First-principles data

At the r2SCAN+rVV10 level, a tetragonal ZnSnP₂(100)/cubic SrTiO₃(100) stack, lattice match 2 shows a work per unit area to separate the interface into two free surfaces of 0.432 J/m2, a minimum interfacial distance of 2.70 Å and an interfacial dipole shift of -0.735 eV.
According to HSE06 with spin–orbit coupling, a ZnO/Mg₀.₂₅Cd₀.₂₅Zn₀.₅O heterostructure on ZnO(0001) (remark: this method failed a lab check: barrier for holes) has a VBO (ZnO − Mg₀.₂₅Cd₀.₂₅Zn₀.₅O) of 0.173 eV.